Computed values

| formula | space group | theory | remark | highest-frequency Γ mode without LO–TO splitting [1/cm] |
|---|---|---|---|---|
| PtS | P42/m | HSE06 | without LO-TO splitting | 451 |